Simulation summary

Calculations on a neutral vacant Fe site (site 3 of 4) in Fe15Co intermetallic [Pm-3m] (32 atoms per supercell) with DFT (PBEsol) yield a density of electronic states g(E) within roughly 0.4 eV on either side of the Fermi level of 0.979 states/eV per atom, a spin polarisation in the vicinity of the Fermi level of 23.81 %, a net spin magnetization integrated over the cell of 66.61 Bohr magnetons and a largest local magnetic moment (spin contribution) of 2.391 Bohr magnetons.
With mBEEF, we obtain for the (010) face of calcium yttrium telluride (CaY2Te3) [Immm] (12.2 Å thick film) a density of electronic states g(E) within roughly 0.2 eV on either side of the Fermi level of 0.511 states/eV per atom.